Computed values

| Crystal | Functional | Remark | Result |
|---|---|---|---|
| SiO1.58N0.28 glass | r2SCAN+rVV10 | a learned potential made the glass | specific heat capacity in the harmonic approximation at 500 K 0.967 kJ/(kg K); specific heat capacity in the harmonic approximation at 600 K 1.03 kJ/(kg K) |
| W76Ni24 glass (at.%) | r2SCAN | a learned potential made the glass; some cells are partly ordered | specific heat capacity in the harmonic approximation at 100 K 0.110 kJ/(kg K); specific heat capacity in the harmonic approximation at 150 K 0.135 kJ/(kg K); specific heat capacity in the harmonic approximation at 200 K 0.145 kJ/(kg K); specific heat capacity in the harmonic approximation at 250 K 0.151 kJ/(kg K); specific heat capacity in the harmonic approximation at 300 K 0.154 kJ/(kg K); specific heat capacity in the harmonic approximation at 400 K 0.158 kJ/(kg K) |
| (HfO2)0.699(MgO)0.208(Nb2O5)0.055(Al2O3)0.038 glass | r2SCAN+rVV10 | a learned potential made the glass | specific heat capacity in the harmonic approximation at 100 K 0.132 kJ/(kg K); specific heat capacity in the harmonic approximation at 150 K 0.201 kJ/(kg K); specific heat capacity in the harmonic approximation at 200 K 0.257 kJ/(kg K); specific heat capacity in the harmonic approximation at 250 K 0.299 kJ/(kg K); specific heat capacity in the harmonic approximation at 300 K 0.330 kJ/(kg K); specific heat capacity in the harmonic approximation at 400 K 0.370 kJ/(kg K) |
| (ZrO2)0.698(TiO2)0.26(Ta2O5)0.042 glass | r2SCAN+rVV10 | a learned potential made the glass | specific heat capacity in the harmonic approximation at 500 K 0.560 kJ/(kg K); specific heat capacity in the harmonic approximation at 600 K 0.580 kJ/(kg K) |